Relaxed structures from a DFT study of the reaction I* + H* → HI(g) (recombinative desorption) at two top atoms that face each other across a trough (Ge-I and Sn-H) on otherwise H-covered Ge(110)

They can include metastable forms and reference structures, such as a clean host or a free molecule. Learned potentials proposed many of the starting structures, and made any amorphous part.

A slab (Ge59H23ISn), relaxed in r2SCAN+rVV10 with the first 24 atoms held:
84
Lattice="12.0007 0 0 0 11.3144 0 0 0 25" pbc="T T F"
H 0 0.889 6
H 4 0.889 6
H 8.001 0.889 6
H 2 3.354 6
H 6 3.354 6
H 10.001 3.354 6
H 0 6.546 6
H 4 6.546 6
H 8.001 6.546 6
H 2 9.011 6
H 6 9.011 6
H 10.001 9.011 6
Ge 0 0 7.257
Ge 4 0 7.257
Ge 8.001 0 7.257
Ge 2 4.243 7.257
Ge 6 4.243 7.257
Ge 10.001 4.243 7.257
Ge 0 5.657 7.257
Ge 4 5.657 7.257
Ge 8.001 5.657 7.257
Ge 2 9.9 7.257
Ge 6 9.9 7.257
Ge 10.001 9.9 7.257
Ge 0.002 1.413 9.239
Ge 3.998 1.409 9.244
Ge 8 1.414 9.233
Ge 2.002 2.827 9.237
Ge 5.998 2.825 9.232
Ge 10 2.825 9.233
Ge 0.005 7.074 9.234
Ge 3.998 7.075 9.24
Ge 7.997 7.081 9.229
Ge 2 8.49 9.245
Ge 5.997 8.487 9.237
Ge 10.003 8.48 9.231
Ge 2.001 4.241 11.229
Ge 6.005 4.25 11.214
Ge 9.992 4.263 11.205
Ge 0 5.657 11.221
Ge 4.002 5.658 11.236
Ge 7.995 5.676 11.221
Ge 6.001 9.894 11.235
Ge 10.002 9.888 11.222
Ge 3.999 11.306 11.241
Ge 8.006 11.305 11.216
Ge 11.998 11.305 11.229
Ge 2 9.888 11.255
Ge 4.012 1.409 13.23
Ge 8.018 1.421 13.188
Ge 11.971 1.435 13.196
Ge 1.996 2.807 13.208
Ge 6.014 2.815 13.181
Ge 9.992 2.863 13.191
Ge 4.006 7.082 13.239
Ge 8 7.078 13.225
Ge 11.996 7.056 13.222
Ge 6.006 8.5 13.246
Ge 10.005 8.489 13.226
Ge 1.99 8.467 13.257
Ge 4.014 5.544 15.147
Ge 8.011 0.02 15.166
Ge 11.872 0.119 15.226
Ge 1.974 4.219 15.19
Ge 6.042 4.211 15.17
Ge 9.995 4.258 15.188
Ge 8.001 5.647 15.194
Ge 11.998 5.635 15.2
Ge 6.046 9.947 15.207
Ge 9.976 9.941 15.182
Ge 4.112 0.076 15.271
Sn 1.969 9.945 15.426
H 8.026 0.923 16.414
H 11.718 1.077 16.421
H 2.001 3.335 16.45
H 6.022 3.328 16.429
H 9.985 3.346 16.428
H 9.986 9.062 16.446
H 4.244 1.045 16.459
H 0.012 6.531 16.451
H 7.98 6.529 16.454
H 6.099 9.073 16.467
H 1.839 8.984 16.838
I 4.085 6.772 17.409
